Computed values

Compound  Symmetry  Theory  Result
LaPd2SnSb  P4/nmm  r²SCAN  density of states at the Fermi level with spin-orbit coupling 0.37 per eV per atom
C7H12INO  P-1, triclinic  r²SCAN+rVV10 shifted to the HSE06 gap  refractive index n at 15° from [100] (λ = 589 nm) 1.69; n(589 nm) at 19° from c 1.76; refractive index at 589 nm for light polarized at 33° to b 1.84
C6H4Cl5NSTe2  P-1, triclinic  r²SCAN+rVV10  average Bader volume of C 10.7 Å³; average Bader volume of H 6.1 Å³; average Bader volume of N 13.7 Å³; average Bader volume of Te 23.0 Å³; average Bader volume of S 25.1 Å³; average Bader volume of Cl 31.9 Å³
BaGaNaSe3  Pnma, orthorhombic  r²SCAN+rVV10  calculated VBM–CBM gap 2.27 eV